Within PBEsol on HSE06 geometries, Fe on Ga's site next to Li on Ga's site in wurtzite GaN (space group P63mc) (charge +1, spin 3, about Cs symmetry, nucleus: Ga with 4 N at 1.93 to 1.95 Å, 4.54 Å from the atom with the most spin, mean of 2 alike) (remark: may be spin-contaminated; not a gapped ground state in this method) is found to have a ⁶⁹Ga quadrupolar coupling constant CQ of 9.58 MHz and an integrated spin magnetization in the atom's Voronoi volume of 0.000 electrons. Within hybrid DFT (HSE06), Mg at the Ga position complexed with N at the O position in beta-gallium(III) oxide (charge +3, spin 1/2, on the O site with 3 Ga at a mean 1.91 Å and the Ga site with 6 O at a mean 2.00 Å, about C1 symmetry, nucleus: Ga with 3 O at 1.78 to 1.81 Å and 1 N at 2.17 Å, 2.17 Å from the atom with the most spin) is found to have a ⁶⁹Ga quadrupolar coupling constant CQ of 71.7 MHz, an EFG asymmetry parameter η of 0.05, an integrated spin magnetization in the atom's Voronoi volume of 0.001 electrons, a net s-electron spin within the atom's projector augmented-wave sphere of -0.002 electrons, an integrated p spin density inside the atomic PAW sphere of -0.002 electrons and a Nd↑ − Nd↓ in the atom's PAW sphere of 0.005 electrons.